DFT results

r2SCAN+D3(BJ)-ATM+SOC run on AgCu5Pt2 (I4/mmm, tetragonal) (remark: doubtful: the cell and its end members may not have kept one structure) finished: excess enthalpy over a mechanical mixture of Pm-3m PtCu3 and Pm-3m PtAg3 = 55.94 meV atom⁻¹